Q: What does LAK on r2SCAN geometries give for an In atom (bonded to 6 O; 3.98 Å from the defect) at interstitial H (charge +1; as a hydroxyl; nearest metals Ga at 2.5 Å, Ga at 2.7 Å, In at 2.7 Å, In at 2.7 Å and Ga at 2.8 Å) in a-InGaO (In:Ga = 1:1) (remark: such values missed their lab check, which had only other elements; a learned potential made the glass)?
A: The QCC C_Q for In-115 is 198 MHz.

Task: estimate the CCSD(T)//ωB97X-D3(BJ) result for the gas-phase dissociative electron attachment e⁻ + Mo(O)Et → MoEt⁻ + O (remark: not checked against measurements; some of this molecule's thresholds have a large triples correction).
Answer: 0 K thermochemical threshold energy 5.59 eV